* Hf2Ni2Al (space group Cmmm): DFT-r2SCAN Hf 5d electron count per atom (filled states) 3.1, occupied Hf 5d band centre relative to E_F -2.54 eV, Ni 3d electron count per atom (filled states) 8.8, occupied Ni 3d band centre relative to E_F -2.48 eV, Al 3p electron count per atom (filled states) 2.5, occupied Al 3p band centre relative to E_F -2.80 eV
* Rh12GaB6 (space group Im-3): DFT-r2SCAN Rh 4d electron count per atom (filled states) 8.2, occupied Rh 4d band centre relative to E_F -3.06 eV, Ga 4s electron count per atom (filled states) 1.1, occupied Ga 4s band centre relative to E_F -7.67 eV, Ga 4p electron count per atom (filled states) 2.2, occupied Ga 4p band centre relative to E_F -3.97 eV
* V6WGe (space group Amm2): DFT-r2SCAN V 3d electron count per atom (filled states) 4.0, occupied V 3d band centre relative to E_F -1.44 eV, W 5d electron count per atom (filled states) 5.1, occupied W 5d band centre relative to E_F -2.29 eV, Ge 4s electron count per atom (filled states) 1.4, occupied Ge 4s band centre relative to E_F -9.65 eV
* HfVSi (space group P4/nmm): DFT-r2SCAN Hf 5d electron count per atom (filled states) 3.2, occupied Hf 5d band centre relative to E_F -2.16 eV, V 3d electron count per atom (filled states) 4.0, occupied V 3d band centre relative to E_F -1.64 eV, Si 3p electron count per atom (filled states) 3.1, occupied Si 3p band centre relative to E_F -3.19 eV
* Be3Mn4Ge3O12S (space group P-43n): r2SCAN+U O 2p electron count per atom (filled states) 5.1, oxygen 2p band centre (filled states only, valence band top at zero) -3.40 eV, S 3p electron count per atom (filled states) 5.2, sulfur 3p band centre (filled states only, valence band top at zero) -1.87 eV
* Fe5Co6Ga (space group Immm): DFT-r2SCAN Ga 4p electron count per atom (filled states) 2.9, occupied Ga 4p band centre relative to E_F -4.20 eV
* CaY2ScBi4 (space group P2/m): r2SCAN+rVV10 Y 4d electron count per atom (filled states) 1.9, Sc 3d electron count per atom (filled states) 1.7, occupied Sc 3d band centre relative to E_F -1.41 eV, Bi 6s electron count per atom (filled states) 1.7, occupied Bi 6s band centre relative to E_F -10.22 eV, Bi 6p electron count per atom (filled states) 4.0
* La2Pt3CuAs4 (space group P-4m2): DFT-r2SCAN Cu 3d electron count per atom (filled states) 9.7, occupied Cu 3d band centre relative to E_F -3.24 eV, As 4s electron count per atom (filled states) 1.6, occupied As 4s band centre relative to E_F -11.81 eV, As 4p electron count per atom (filled states) 3.6, occupied As 4p band centre relative to E_F -4.40 eV
* BaPdP2O7 (space group Pnma): DFT-r2SCAN O 2p electron count per atom (filled states) 5.0, oxygen 2p band centre (filled states only, valence band top at zero) -4.83 eV
* Mg(HSeO3)2 (space group P21/c): DFT-r2SCAN H 1s electron count per atom (filled states) 0.4, hydrogen 1s band centre (filled states only, valence band top at zero) -6.54 eV, Se 4p electron count per atom (filled states) 2.1, selenium 4p band centre (filled states only, valence band top at zero) -4.50 eV, O 2p electron count per atom (filled states) 5.0, oxygen 2p band centre (filled states only, valence band top at zero) -2.66 eV
* RbTlS2 (space group I4/mcm): r2SCAN+rVV10 Rb 4p electron count per atom (filled states) 6.0, rubidium 4p band centre (filled states only, valence band top at zero) -10.04 eV, Tl 6s electron count per atom (filled states) 1.2, thallium 6s band centre (filled states only, valence band top at zero) -5.89 eV, Tl 6p electron count per atom (filled states) 1.5, S 3p electron count per atom (filled states) 4.8
* KBa2CeF8 (space group I-4m2): r2SCAN+U Ce 4f electron count per atom (filled states) 1.2, cerium 4f band centre (filled states only, valence band top at zero) -0.37 eV, F 2p electron count per atom (filled states) 5.6, fluorine 2p band centre (filled states only, valence band top at zero) -5.07 eV
* Sr10As4O3 (space group I4/mmm): r2SCAN+rVV10 As 4s electron count per atom (filled states) 1.8, occupied As 4s band centre relative to E_F -11.38 eV, As 4p electron count per atom (filled states) 4.9, occupied As 4p band centre relative to E_F -3.38 eV, O 2p electron count per atom (filled states) 5.4, occupied O 2p band centre relative to E_F -5.72 eV
* HfNiRhZn (space group F-43m): DFT-r2SCAN Zn 3d electron count per atom (filled states) 9.9, occupied Zn 3d band centre relative to E_F -7.30 eV
* Sc2HfPt9 (space group P4/mmm): DFT-r2SCAN Sc 3d electron count per atom (filled states) 1.8, occupied Sc 3d band centre relative to E_F -3.11 eV, Hf 5d electron count per atom (filled states) 2.9, occupied Hf 5d band centre relative to E_F -3.84 eV, Pt 5d electron count per atom (filled states) 8.9, occupied Pt 5d band centre relative to E_F -3.46 eV
* Tl2SeOF4 (space group Cmcm): r2SCAN+rVV10 Tl 6s electron count per atom (filled states) 1.9, thallium 6s band centre (filled states only, valence band top at zero) -2.10 eV, Tl 6p electron count per atom (filled states) 0.5, thallium 6p band centre (filled states only, valence band top at zero) -3.50 eV, Se 4p electron count per atom (filled states) 2.0, selenium 4p band centre (filled states only, valence band top at zero) -5.40 eV
* Y6Rh2AsTe3 (space group C2/m): r2SCAN+rVV10 As 4p electron count per atom (filled states) 4.0, occupied As 4p band centre relative to E_F -2.84 eV, Te 5s electron count per atom (filled states) 1.7, occupied Te 5s band centre relative to E_F -11.98 eV, Te 5p electron count per atom (filled states) 4.6, occupied Te 5p band centre relative to E_F -3.58 eV
* CsKGeF6 (space group P312): DFT-r2SCAN Ge 4p electron count per atom (filled states) 0.7, germanium 4p band centre (filled states only, valence band top at zero) -3.17 eV, F 2p electron count per atom (filled states) 5.7, fluorine 2p band centre (filled states only, valence band top at zero) -1.21 eV
* LaIr2Ge2 (space group I4/mmm): DFT-r2SCAN Ge 4s electron count per atom (filled states) 1.3, occupied Ge 4s band centre relative to E_F -9.83 eV, Ge 4p electron count per atom (filled states) 2.7, occupied Ge 4p band centre relative to E_F -4.26 eV
* Ba2ZnSe2F2 (space group P-4m2): DFT-r2SCAN F 2p electron count per atom (filled states) 5.7, fluorine 2p band centre (filled states only, valence band top at zero) -4.53 eV
* La2Pd5Zn (space group I4mm): DFT-r2SCAN La 5d electron count per atom (filled states) 2.0, occupied La 5d band centre relative to E_F -3.14 eV, La 4f electron count per atom (filled states) 0.2, occupied La 4f band centre relative to E_F -2.84 eV, Pd 4d electron count per atom (filled states) 9.3, occupied Pd 4d band centre relative to E_F -3.38 eV
* FrZn3F9 (space group P6/mmm): DFT-r2SCAN Zn 3d electron count per atom (filled states) 9.7, occupied Zn 3d band centre relative to E_F -4.20 eV, F 2p electron count per atom (filled states) 5.7, occupied F 2p band centre relative to E_F -2.06 eV
* Cs2RbPuBr6 (space group P2_1/c): r2SCAN+U Cs 5p electron count per atom (filled states) 6.0, cesium 5p band centre (filled states only, valence band top at zero) -7.51 eV, Rb 4p electron count per atom (filled states) 6.0, rubidium 4p band centre (filled states only, valence band top at zero) -10.03 eV, Pu 6d electron count per atom (filled states) 1.9, Pu 5f electron count per atom (filled states) 5.2
* C22H20B2F8N4 (space group P-1): r2SCAN+rVV10 N 2p electron count per atom (filled states) 3.6, nitrogen 2p band centre (filled states only, valence band top at zero) -4.90 eV, F 2p electron count per atom (filled states) 5.6, fluorine 2p band centre (filled states only, valence band top at zero) -3.78 eV
* NH4K5Zn4Sn5S17 (space group I-4m2): r2SCAN+rVV10 Sn 5p electron count per atom (filled states) 1.7, tin 5p band centre (filled states only, valence band top at zero) -4.45 eV, N 2p electron count per atom (filled states) 4.2, nitrogen 2p band centre (filled states only, valence band top at zero) -10.07 eV, H 1s electron count per atom (filled states) 0.4, hydrogen 1s band centre (filled states only, valence band top at zero) -10.07 eV
* InGaUCl6 (space group P-31c): r2SCAN+U In 5s electron count per atom (filled states) 1.9, indium 5s band centre (filled states only, valence band top at zero) -2.41 eV, In 5p electron count per atom (filled states) 0.6, Ga 4s electron count per atom (filled states) 2.0, gallium 4s band centre (filled states only, valence band top at zero) -3.03 eV, Ga 4p electron count per atom (filled states) 0.8
* Y2Pt4GeSi3 (space group P-4m2): DFT-r2SCAN Ge 4p electron count per atom (filled states) 2.9, occupied Ge 4p band centre relative to E_F -4.49 eV, Si 3p electron count per atom (filled states) 2.9, occupied Si 3p band centre relative to E_F -4.35 eV
* Y2Al3Sn4 (space group Cmce): DFT-r2SCAN Y 4d electron count per atom (filled states) 2.1, occupied Y 4d band centre relative to E_F -2.66 eV, Al 3p electron count per atom (filled states) 2.0, occupied Al 3p band centre relative to E_F -4.53 eV, Sn 5s electron count per atom (filled states) 1.3, occupied Sn 5s band centre relative to E_F -7.67 eV
* InGa6Sn (space group Amm2): DFT-r2SCAN In 5s electron count per atom (filled states) 1.1, occupied In 5s band centre relative to E_F -4.94 eV, In 5p electron count per atom (filled states) 1.7, occupied In 5p band centre relative to E_F -4.25 eV, Ga 4s electron count per atom (filled states) 1.2, occupied Ga 4s band centre relative to E_F -5.55 eV
* Ag3O2(CO3)2 (space group P2_1/c): DFT-r2SCAN Ag 4d electron count per atom (filled states) 9.2, silver 4d band centre (filled states only, valence band top at zero) -4.13 eV, C 2p electron count per atom (filled states) 1.4, carbon 2p band centre (filled states only, valence band top at zero) -6.99 eV, O 2p electron count per atom (filled states) 4.7, oxygen 2p band centre (filled states only, valence band top at zero) -4.14 eV
* TlNi2IrO6 (space group R3): r2SCAN+U Tl 6s electron count per atom (filled states) 0.9, occupied Tl 6s band centre relative to E_F -5.99 eV, Tl 6p electron count per atom (filled states) 0.7, occupied Tl 6p band centre relative to E_F -5.02 eV, Ni 3d electron count per atom (filled states) 8.2, occupied Ni 3d band centre relative to E_F -3.60 eV
* CH4BaN6O4 (space group P-1): r2SCAN+rVV10 N 2p electron count per atom (filled states) 3.0, nitrogen 2p band centre (filled states only, valence band top at zero) -3.98 eV, H 1s electron count per atom (filled states) 0.4, hydrogen 1s band centre (filled states only, valence band top at zero) -7.11 eV